Simulation summary

PW6B95-D3(BJ)//ωB97X-D3(BJ) run on exchange reaction WOCl4(g) + AlH(CH3)2(g) → WH(O)Cl3(g) + Al(CH3)2Cl(g) (remark: not checked against measurements) finished: heat of reaction ΔH at 298 K = -92.2 kJ mol⁻¹
r2SCAN ΔSCF run on InGaZnO4 [P2/m], Hf on In's site next to interstitial O, Ga and Zn ordered in rows, charge +1, on the In site with 6 O at 2.17 to 2.23 Å and the O site with 1 Ga at 1.94 Å and 3 In at 2.21 to 2.23 Å, atom: O with 1 O at 1.46 Å, 1 Ga at 1.98 Å and 1 Hf at 2.19 Å, part of the defect (remark: such values missed their lab check) finished: O 1s core-level binding energy shift relative to the average over O sites in the perfect crystal = 2.03 eV, initial-state component of the O 1s XPS chemical shift, referenced to the mean of all oxygen sites in the defect-free crystal = 1.69 eV, final-state relaxation contribution to the O 1s BE shift from the perfect-lattice O site average = 0.34 eV
r2SCAN+rVV10 run on NH2 adsorbed on Si(100)-(2×1) with one OH and one H per dimer, all OH on the same side of the row, intact molecule, surface coverage 0.85 nm^-2 (remark: not checked against measurements; a self-trapped state could be lower; the gap nearly closes, so it's sensitive to the cell and method; at best metastable, as a reacted form is lower in r2SCAN+rVV10; a bond of the surface opens) finished: E_slab+ads − E_slab − E_ads,free = -2.02 eV
CCSD(T)//PBE0-D3(BJ) run on gas-phase reaction AlCl2(OiPr) → AlCl2(OH) + propene (remark: not checked against measurements) finished: heat of reaction at 298 K (ΔH, negative if exothermic) = 54.4 kJ mol⁻¹
r2SCAN run on 4H-silicon carbide [P6_3mc], point defect Na(Si), 4H phase, k-type Si position, uncharged defect, 3 unpaired e⁻ finished: on-site IFC of Na (softest axis) = 7.0 eV/Å², on-site force constant of Na along the intermediate principal axis = 8.4 eV/Å², maximum principal value of the onsite force-constant tensor Φii of the sodium atom = 8.5 eV/Å²
harmonic free energies on optB88-vdW//rev-vdW-DF2 run on an adlayer of PF3 on Mo/Si-terminated tetragonal MoSi2(110), 1.25 nm² cell (remark: not checked against measurements; rough, and ignores reactions) finished: equilibrium adsorbate coverage at 300 °C, p(PF3) = 10 Pa = 4.8 per nm², equilibrium adsorbate coverage at 400 °C, p(PF3) = 10 Pa = 3.2 per nm²
r2SCAN+rVV10//rev-vdW-DF2 run on SiHCl(ads) → SiCl(ads) + H(ads) on the Mo(321) surface (remark: the same calculation in rev-vdW-DF2 missed its lab check) finished: activation energy (Ea) relative to the adsorbed reactant state = 0.04 eV
PBE0-D3(BJ)/SMD//B3LYP-D4 run on aqueous cleavage of the Si-Si bond of Si(OH)-Si across the dimer of a nine-atom cage cut from Si(100) and capped with H (a cluster model of silicon) by HF, 1 M etchant, 3 more waters treated explicitly, associative channel (remark: this method missed its lab check) finished: Gibbs free energy barrier at 25 °C (largest rise from the reactants or any preceding minimum) = 62.8 kJ mol⁻¹, log₁₀(k_TST/s⁻¹) per bond (25 °C, [etchant] = 1 M) = 1.8
r2SCAN on HSE06 geometries run on zinc blende gallium phosphide [F-43m], point defect Ga(i), charge 0, spin 1/2, about Cs symmetry, nucleus: P with 4 Ga at 2.30 to 2.38 Å, 2.3 Å from the atom with the most spin (remark: this charge is never the stable one; the state is in doubt) finished: local spin population from Voronoi analysis = 0.063 electrons
scalar-relativistic r2SCAN run on neutral Al atom interacting with a neutral Ga atom in vacuum, lowest-energy electronic solution found finished: highest occupied molecular orbital (HOMO) energy at r = 0.2 Å = -4.18 eV, highest occupied molecular orbital (HOMO) energy at r = 0.25 Å = -4.19 eV, highest occupied molecular orbital (HOMO) energy at r = 0.3 Å = -4.28 eV, highest occupied molecular orbital (HOMO) energy at r = 0.35 Å = -4.69 eV, highest occupied molecular orbital (HOMO) energy at r = 0.4 Å = -6.57 eV, highest occupied molecular orbital (HOMO) energy at r = 0.45 Å = -6.70 eV
ωB97M-V/SMD//B3LYP-D4 run on fourth transition state in the aqueous cleavage of the Si-Si bond of SiH2(OH)-Si(OH)3 (a cluster model of silicon) by HF2⁻, 3 further explicit waters, etchant at 1 mol/L, associative path; at this point: H transfer finished: IAO charge on the central Si atom = 1.46 e, intrinsic atomic orbital (IAO) charge of the departing silicon = 0.82 e
r2SCAN+rVV10 on r2SCAN geometries run on an extra Zn atom in fluorosilicate glass (SiOF) with 7% F, charge +1, Fermi level at mid-gap, mean over cells' lowest sites (remark: not checked against measurements; the glass is a bond-switching model) finished: heat of solution relative to bulk Zn = 2.08 eV, E_sol vs. isolated Zn atom = 0.40 eV
CCSD(T)//ωB97X-D3(BJ) run on gas-phase dissociative electron attachment e⁻ + MeCp → C6H6⁻ (SMILES CC1=CC=C[C]1) + H, parent molecule: methylcyclopentadienyl radical (remark: not checked against measurements) finished: thermochemical threshold Eth(0 K) = 3.20 eV
ωB97M-V/C-PCM//B3LYP-D4 with no outer waters run on reaction [Zr(O2)(OH)2(H2O)2] + H2O2 ⇌ [Zr(O2)2(H2O)4] in aqueous solution, ligand, in any protonation state: peroxide (remark: not checked against measurements, and ωB97M-V/SMD's mean absolute error on binding constants is 8.1 log units) finished: common logarithm of the reaction equilibrium constant at 25 °C = -1.3
r2SCAN on r2SCAN+rVV10 geometries run on low-cristobalite SiO2 (101) facet terminated by single silanols at 4.9/nm², Si atom (in C3H9O3Si; bonded to 3 O, and to O of the surface) of the adsorbed product of the step O-H* + SiPh(OMe)3 → O-Si(OMe)3* + C6H6, surface concentration Γ = 0.61 nm⁻² (remark: the product may have lower forms) finished: Bader charge on Si in the ground state = 3.21 e, Bader charge of Si with the core hole (hole charge included) = 3.45 e, number of electrons gained by the adsorbate on core-hole formation from Bader analysis, which overestimates the charge transfer = 0.21
optB88-vdW//rev-vdW-DF2 run on the reaction CCHCHCCCH2CC* → CCHCHCCCHCC* + H* on Ir(211) (remark: not checked against measurements) finished: surface reaction energy ΔE, each adsorbate in its own cell = 0.15 eV
harmonic transition-state theory on r2SCAN+rVV10//rev-vdW-DF2 run on the reaction Ti(C6H6)* → Ti(cyclo[CCHCHCHCHCH])* + H* on Al-terminated Al3Ti(110) (remark: the same calculation in rev-vdW-DF2 missed its lab check on barriers) finished: 200 °C forward rate constant, log10(k/s⁻¹) = -5.5, 300 °C forward rate constant, log10(k/s⁻¹) = -2.3, 400 °C forward rate constant, log10(k/s⁻¹) = -0.1
r2SCAN+rVV10 run on m-ZrO2 (P21/c), in-plane lattice fixed to the polar phase's (001) plane at +1% biaxial strain, most stable orientation of this phase (remark: not checked against measurements) finished: shortest cell edge in the pseudocubic setting = 5.111 Å, median of the three pseudocubic lattice parameters = 5.239 Å, longest edge of the pseudocubic cell = 5.323 Å
LDA run on monoclinic P21/c Hf0.5Zr0.5O2 with 3.12% cation-site Ba doping and 1.56% of O sites vacant for charge compensation, cell and ions relaxed to zero stress, single Zr16Hf15BaO63 SQS cell (remark: not checked against measurements) finished: ΔE relative to the polar Pca2_1 phase = -27.3 meV per formula unit
DD-r2SCAN run on monoclinic hafnium oxide, point defect Te(O), 4-fold Hf-coordinated O site, mean distance 2.20 Å, total magnetic moment 1 μB for q = +5 and 0 μB for q = +4, metastable configuration for q = +4 (remark: it has rearranged away from the named sites; one charge is never the lowest (negative U); an unsure charge correction; such values missed their lab check) finished: E(q = +5, Req of q = +4) − E(q = +5, Req of q = +5) = 0.92 eV, Huang–Rhys factor in charge state +5, starting from the geometry of charge state +4 = 30, accepting-mode phonon energy ħΩ for charge state +5, along the +5/+4 configuration coordinate = 24 meV, E(q = +4, Req of q = +5) − E(q = +4, Req of q = +4) = 0.97 eV, Huang–Rhys factor in charge state +4, starting from the geometry of charge state +5 = 32, accepting-mode phonon energy ħΩ for charge state +4, along the +5/+4 configuration coordinate = 24 meV
one-shot HSE06 on r2SCAN+rVV10 orbitals and geometries run on polar o-phase (Pca21) ZrO2 (100) film with 6 layers of metal ions and vacuum on both sides, polar axis c, 1×2 cell, bare, doped with 1 Si for Zr per 51 Å² cell, dopants in the second cation layer (remark: the same calculation in r2SCAN+rVV10 missed its lab check; includes the doped film's leaving its phase; includes the doped film's leaving its phase with the dopants in the middle) finished: ΔE_seg of Si from the film centre (favourable if < 0) = 0.028 eV per Si
r2SCAN+rVV10 run on Si-doped polar orthorhombic HfO2 (Pca2₁) with Si on 6.25% of cation sites, epitaxially strained to the (001) plane of the polar phase at -2% biaxial strain, in its own lowest-energy orientation, single Hf30Si2O64 SQS (remark: not checked against measurements) finished: shortest cell edge in the pseudocubic setting = 4.888 Å, median of the three pseudocubic lattice parameters = 5.084 Å, longest edge of the pseudocubic cell = 5.165 Å
detailed balance with unit sticking on optB88-vdW//rev-vdW-DF2 run on O2 adsorbed on Ni(111) (remark: the same calculation in rev-vdW-DF2 missed its lab check on binding energies) finished: desorption rate constant at 200 °C, log10(k/s⁻¹) = -1.4, desorption rate constant at 300 °C, log10(k/s⁻¹) = 1.7, desorption rate constant at 400 °C, log10(k/s⁻¹) = 3.8
r2SCAN-D4/SMD//B3LYP-D4 run on Ge-O bond breaking by HF(aq) in GeO2 modeled as a Ge(OGeH3)(OH)2-OGeH3 cluster, 1 M etchant, 3 more waters treated explicitly, associative channel (remark: this method missed its lab check; the change with temperature is unreliable) finished: log₁₀(k_TST/s⁻¹) per bond (80 °C, [etchant] = 1 M) = 6.4